Computed values

When ordered ZnSe$_{0.25}$Te$_{0.75}$ (space group R$\bar{3}$m, no. 166) (at the lattice parameters of Sn$_4$SeTe$_3$) is calculated with OFR2, the near-Fermi-level density of states (DOS, window half-width ≈ 0.2 eV) is 0.569 states/eV per atom.
When MoTiCN (space group P2/m, no. 10) is calculated with DFT-PBEsol, the volume per atom is 10 Å³ per atom.
When Cs$_3$SO$_4$F (space group P$\bar{4}$3m, no. 215) is calculated with DFT-PBEsol, the volume per atom is 23 Å³ per atom.
We ran B3PW91 on In2As2STe5 (space group R3m) and found that its computed electronic band gap is 0.9 eV.
We ran DFT (LDA) on Nb$_3$WS$_8$ (space group C2/m, no. 12) and found that its computed electronic band gap is 0.0 eV.
When Ta$_6$AgAu$_3$ (space group Amm2, no. 38) is calculated with PET-OMat-S (machine-learned potential), the bulk modulus B$_0$ is 178 GPa.
When YRh$_2$NiB (space group P4/mmm, no. 123) (uniaxial strain ε = -1% along [100]) is calculated with DFT-r2SCAN, the volume per atom is 14 Å³ per atom.
We ran DFT-PBEsol on MgHg$_2$SeTe$_2$ (space group P3m1, no. 156) and found that its lowest Γ-point phonon frequency excluding acoustic modes (imaginary reported as negative) is 20.73 cm⁻¹, its average lattice thermal conductivity at 300 K is 1.145 W/mK, its in-plane (⊥ c) lattice thermal conductivity at 300 K is 1.262 W/mK, its κ$_L$ along the c axis at 300 K is 0.911 W/mK and its isotopically pure lattice thermal conductivity κ$_{pure}$ at 300 K, averaged over x, y and z is 1.149 W/mK.
We ran DFT (LDA) on K$_2$AlH$_5$ (space group P4/mmm, no. 123) (remark: without LO-TO splitting) and found that its top zone-centre optical mode is 1623 cm⁻¹.
When CsInBr$_3$ (space group Fm$\bar{3}$m, no. 225) (at the lattice parameters of CsInCl$_3$) is calculated with DFT-HSE06 (remark: doubtful: the result may owe much to the strain of another method's geometry), the near-Fermi-level density of states (DOS, window half-width ≈ 0.2 eV) is 0.166 states/eV per atom.
When Ta$_4$Ti$_2$C$_3$ (space group P31m, no. 157) is calculated with DFT-PBEsol, the near-Fermi-level density of states (DOS, window half-width ≈ 0.2 eV) is 0.813 states/eV per atom.
We ran DFT-r2SCAN on Ba2SrLaO4 (space group C2/m) and found that its near-Fermi-level density of states (DOS, window half-width ≈ 0.4 eV) is 0.231 states/eV per atom, its maximum zone-centre vibrational frequency of the computational cell is 372.0 cm⁻¹ and its ΔH$_{mix}$ relative to Ba$_3$LaO$_4$ (C2/m) and Sr$_3$LaO$_4$ (C2/m) is -9.919 meV atom⁻¹.
When TiMoZnAl (space group Pmmm) is calculated with DFT-PBEsol, the bulk modulus B$_0$ is 157 GPa.
We ran PBEsol on HSE06 bands + spin-orbit coupling on rock-salt SrSe and found that its isotropically averaged electron mobility μ$_e$ at 300 K is 49.55 cm²/(V s), its mean electron mobility in the plane of strain at 300 K is 49.55 cm²/(V s) and its out-of-plane electron mobility at 300 K under in-plane strain is 49.55 cm²/(V s).
When InAl$_2$P$_2$Sb (space group P3m1, no. 156) is calculated with DFT-PBEsol (remark: without LO-TO splitting), the top zone-centre optical mode is 403 cm⁻¹.
We ran PET-OMat-S (machine-learned potential) on La$_2$Ti$_4$CoIr$_3$ (space group Amm2, no. 38) and found that its aggregate shear-wave velocity V$_S$ is 1.726 km/s and its Debye temperature (elastic) is 215.2 K.
We ran DFT (LDA) on MgLaCo2P2 (space group P-3m1) and found that its formation energy is -0.9 eV/atom.
When Ga$_4$AlSb$_4$As (space group I$\bar{4}$m2, no. 119) is calculated with DFT (LDA) (remark: without LO-TO splitting), the top zone-centre optical mode is 345 cm⁻¹.
We ran r2SCAN+D3(BJ) on AuSeO$_3$ (space group P$\bar{1}$, no. 2) and found that its lowest Γ-point phonon frequency excluding acoustic modes (imaginary reported as negative) is 44.34 cm⁻¹.
When LuInB$_2$O$_6$ (space group R$\bar{3}$, no. 148) (at the lattice parameters of LuGaB$_2$O$_6$) is calculated with HSE06+BSE (remark: doubtful), the binding energy of the lowest zero-momentum exciton is 1.587 eV, the excitation energy of the lowest-lying bright excitonic state is 5.640 eV and the real part of the complex refractive index at 589 nm with excitonic effects is 1.907.
When rock-salt TiC (space group Fm$\bar{3}$m, no. 225) (uniaxial strain ε = -1.5% along [001]) is calculated with DFT-PBEsol, the ρ$_{0λ}$ along c is 23.98 10⁻¹⁶ Ω m², the elastic strain energy is 3.629 meV atom⁻¹, the uniaxial tensile stress (negative in compression) is -8.165 GPa and the average band velocity magnitude at E$_F$ is 5.607 10⁵ m/s.
When chalcopyrite BeSiN$_2$ (space group I$\bar{4}$2d, no. 122) (-1.5% equibiaxial strain in (100)) is calculated with DFT-HSE06, the computed direct band gap is 4.755 eV.
When Ga$_7$P$_3$As$_4$ (space group R3m, no. 160) is calculated with DFT-PBEsol (remark: doubtful), the average high-frequency dielectric constant is 12.34, the average lattice thermal conductivity at 300 K is 27.62 W/mK, the in-plane (⊥ c) lattice thermal conductivity at 300 K is 31.19 W/mK, the κ$_L$ along the c axis at 300 K is 20.47 W/mK, the isotopically pure lattice thermal conductivity κ$_{pure}$ at 300 K, averaged over x, y and z is 28.30 W/mK and the polarization-averaged long-wavelength refractive index is 3.512.
We ran PET-OMAD-S (machine-learned potential) on Hf2Ta3NbC4 (space group C2) and found that its formation energy is -0.8 eV/atom.
We ran DFT-PBEsol on ScZrZnCd (space group I4/mmm, no. 139) and found that its formation energy is -0.2 eV/atom.
When ordered GaTe$_{0.5}$Se$_{0.5}$ (space group P4mm, no. 99) is calculated with WC, the near-Fermi-level density of states (DOS, window half-width ≈ 0.2 eV) is 0.396 states/eV per atom and the average band velocity magnitude at E$_F$ is 8.718 10⁵ m/s.
When La3CAs (space group Pm-3m) is calculated with MS1, the volume per atom is 26 Å³ per atom.
When LuY$_3$Ag$_2$ (space group P4/mmm, no. 123) is calculated with DFT-r2SCAN, the ρ$_{0λ}$ along c is 43.13 10⁻¹⁶ Ω m².
When Lu$_2$Rh$_2$Sb (space group Immm, no. 71) is calculated with DFT-HSE06 (remark: doubtful: it includes the strain energy of another functional's geometry), the formation energy is -1.1 eV/atom.
We ran PET-OMAD-S+D3(BJ) (machine-learned potential) on CsScS$_2$ (space group P6$_3$/mmc, no. 194) and found that its Voigt–Reuss–Hill shear modulus is 34.12 GPa, its Young's modulus (Voigt–Reuss–Hill average) is 85.13 GPa, its elastic constant C$_{11}$ is 94.38 GPa, its elastic constant C$_{12}$ is 33.44 GPa, its elastic constant C$_{13}$ is 31.92 GPa and its elastic constant C$_{33}$ is 125.5 GPa.
When GdIr2Si2 (space group I4/mmm) is calculated with DFT-PBEsol, the near-Fermi-level density of states (DOS, window half-width ≈ 0.4 eV) is 0.363 states/eV per atom and the maximum local spin moment is 7.019 μ_B.
We ran DFT-PBEsol on TiAgInSn (space group Pmmm, no. 47) and found that its formation energy is -0.2 eV/atom.